First-principles data

Compound & Space group & Case & Method & Remark & Result \\
\hline
Ca2ThS4 & Cmmm & - & PBE0+SOC & - & calculated bandgap energy 4.00 eV \\
monoclinic Cl1 H1 Na2 O1 & P21/m & - & r²SCAN+D3(BJ)-ATM & - & lowest ω_opt(Γ) (< 0 if imaginary) 73.35 1/cm; average high-frequency dielectric constant 2.362; long-wavelength refractive index n∞ averaged over polarisation directions 1.537 \\
tetragonal Ag1 Eu1 F1 Te1 & P4/nmm & - & LDA+U & - & magnetization M 1.75 Bohr magnetons per atom \\
tetragonal Al1 La1 Mg1 Mn2 & I-4m2 & - & hybrid DFT (HSE06) & doubtful: it relaxed to a cell whose proportions differ from the given one's by over 8% & lowest ω_opt(Γ) (< 0 if imaginary) 89.66 1/cm \\
trigonal Hf1 In1 Mo1 N1 & P-3m1 & - & DFT-PBEsol & without LO-TO splitting & highest Γ-point phonon frequency 551 1/cm \\
tetragonal Al1 In1 Mn2 & P4/mmm & - & SCAN+rVV10 & doubtful & E_form -0.13 eV per atom \\
trigonal As2 Mg2 Y1 & P-3m1 & - & BLYP & - & lowest ω_opt(Γ) (< 0 if imaginary) 114.3 1/cm \\
tetragonal Ga6 Hf1 Sc1 & P4/mmm & - & DFT (r2SCAN) & - & electrical resistivity at 300 K 12.8 μΩ-cm \\
monoclinic Au1 Ca1 Ga1 In1 & C2/m & - & hybrid DFT (HSE06) & - & mean atomic volume 21.8 Å3/atom \\
LaPdZnGe2 & I-4m2 & -1% biaxial strain in the (110) plane & DFT (r2SCAN) & - & calculated bandgap energy 0.00 eV \\
orthorhombic Ca1 Cd1 Pt2 Sr1 & Imm2 & - & DFT (r2SCAN) & - & density ρ 8.864 g/cm^3; mean NN distance 2.872 Å; a-axis lattice constant 4.479 Å; unit-cell edge length b 5.937 Å; cell parameter along the c axis 8.881 Å; average distance from the Cd site to its 4 nearest neighbors 2.770 Å \\
monoclinic Mo3 Ni2 & C2/m & - & optB86b-vdW & - & calculated bandgap energy 0.00 eV \\
trigonal Cl1 Sb1 Se1 & P3m1 & - & r²SCAN+D3(BJ) & without LO-TO splitting & highest Γ-point phonon frequency 227 1/cm \\
hexagonal Ni1 Ru5 & P-6m2 & - & hybrid DFT (HSE06) & without LO-TO splitting & highest Γ-point phonon frequency 265 1/cm \\
orthorhombic O4 Rh1 Sc1 Zn1 & Imma & - & evGW0@PBEsol & - & calculated bandgap energy 2.08 eV \\
orthorhombic B2 Rh2 Sr1 & Fddd & - & OFR2 & - & calculated bandgap energy 0.00 eV \\
ZnC4H4SeS3 & P1 & at 2 GPa & PBE0-1/3 & - & calculated bandgap energy 4.15 eV \\
orthorhombic C3 Ge1 Si3 Sn1 & Amm2 & - & DFT-PBEsol & - & lowest ω_opt(Γ) (< 0 if imaginary) 93.53 1/cm \\
Mg3Hf3Ir3In2Ga & Imm2 & - & PET-OMAD-S (machine-learned potential) & - & mean atomic volume 17.1 Å3/atom \\
hexagonal Al1 Au1 Cu6 & P-6m2 & - & DFT-PBEsol & - & lowest ω_opt(Γ) (< 0 if imaginary) 83.15 1/cm; ab-plane electron-phonon resistivity at 300 K 5.655 μΩ-cm; ρph(300 K) along c 3.866 μΩ-cm; electron-phonon coupling parameter 0.188; average distance an electron travels between collisions at 300 K 21.91 nm \\
tetragonal Ag1 In4 Ni1 & P4/mmm & - & PBEsol+DMFT & - & largest paramagnetic-state d-shell local moment at long times 0.039 μ_B; highest instantaneous on-site magnetic moment of the d electrons 0.952 μ_B; quasiparticle mass renormalization 1.082 \\
orthorhombic Cu1 Pd2 Pt1 & Cmmm & - & HISS & - & lowest ω_opt(Γ) (< 0 if imaginary) 86.61 1/cm \\
ZnMgO2 & Pmmn & - & DFT (r2SCAN) & - & average high-frequency dielectric constant 3.758; long-wavelength refractive index n∞ averaged over polarisation directions 1.939 \\
monoclinic Ag1 Cl3 Pb1 & Pm & - & PET-MAD-S 1.6 (machine-learned potential) & - & mean atomic volume 32.9 Å3/atom \\